First-principles data

Crystal; Symmetry; Functional; Result
GeSiO₄; C2, No. 5; HSE06 hybrid DFT; calculated bandgap 6.20 eV
MoPtSi; F-43m; DFT (PBEsol); V/N 16.8 Å^3/atom